Computed values

## monoclinic ScTi3Ni3Pt9 (C2/m), neutral nickel vacancy defect
r²SCAN results
total magnetic moment change ΔM upon vacancy formation: -0.33 Bohr magnetons

## rhombohedral Ba3Ge2O4 (R-3m), neutral barium vacancy defect
r²SCAN+rVV10 results
total magnetic moment change ΔM upon vacancy formation: 0.00 Bohr magnetons

## Ni4Mn4Ti7TaO24 (R3), neutral O vacancy
r²SCAN results
total magnetic moment change ΔM upon vacancy formation: 0.00 Bohr magnetons

## CsBeSiH5 (Pnnm), neutral Si vacancy
r²SCAN results
total magnetic moment change ΔM upon vacancy formation: 0.00 Bohr magnetons

## monoclinic W3Ni4Pt2 (C2/m), neutral nickel vacancy defect
r²SCAN results
total magnetic moment change ΔM upon vacancy formation: 0.00 Bohr magnetons

## orthorhombic LiCa2Rh2 (Immm), neutral calcium vacancy defect
r²SCAN results
total magnetic moment change ΔM upon vacancy formation: 0.04 Bohr magnetons

## tetragonal Ag8Ru8O27 (P-4m2), neutral oxygen vacancy defect
r²SCAN+U results
total magnetic moment change ΔM upon vacancy formation: 2.09 Bohr magnetons

## monoclinic zinc metasilicate pyroxene, neutral oxygen vacancy defect
r²SCAN results
total magnetic moment change ΔM upon vacancy formation: 0.00 Bohr magnetons

## orthorhombic AgPaO3 (Pnma), neutral oxygen vacancy defect
r²SCAN results
total magnetic moment change ΔM upon vacancy formation: 0.00 Bohr magnetons

## orthorhombic BaPtIn2 (Cmcm), neutral indium vacancy defect
r²SCAN results
total magnetic moment change ΔM upon vacancy formation: 0.00 Bohr magnetons

## monoclinic Li2MgHfZrN4 (P2_1/m), neutral nitrogen vacancy defect
r²SCAN results
total magnetic moment change ΔM upon vacancy formation: 0.00 Bohr magnetons

## triclinic Li2Mo3S4 (P1), neutral sulfur vacancy defect
r²SCANh results
total magnetic moment change ΔM upon vacancy formation: 0.00 Bohr magnetons